DFT results

At the PET-OMat-S (machine-learned potential) level, Al1 Fe1 Ga4 (I4/mcm, No. 140) shows a ΔHf of -0.14 eV per atom.
According to hybrid DFT (HSE06), a sheet of Pb2CdO2I2 (C2/m) (1 layer) has a valence band maximum below the vacuum level of 6.19 eV.
At the DFT (PBEsol) level, a substitutional silicon impurity at the aluminum site (SiAl) (site 1 of 2) in Al2 Ga4 N3 P3 (P2, No. 3) (substitution level 1/8) shows a computed occupied-unoccupied gap of 0.000 eV.
According to DFT (PBEsol), a neutral vacant magnesium site (VMg) in Mg1 N1 Y2 (P63/mmc, No. 194) (32-atom supercell) has a N(E) within ~0.4 eV of EF of 0.847 states/eV per atom.
At the PET-OMat-S (machine-learned potential) level, Cd1 Pb3 S2 Se2 (R-3m, No. 166) shows a ΔHf of -0.52 eV per atom.
At the DFT (r2SCAN) level, the (110) surface of TiPt2Cu (P4/mmm) (4.6 Å film) shows a N(E) within ~0.2 eV of EF of 0.384 states/eV per atom.
According to hybrid DFT (HSE06), Nb3 Ta4 (P6/mmm, No. 191) has a cell volume per atom of 18.4 A^3/atom.
According to DFT (PBEsol), As1 La1 N1 Zn1 (11-20) (P63mc, No. 186) (film thickness 6.0 Å) has a N(E) within ~0.2 eV of EF of 0.909 states/eV per atom.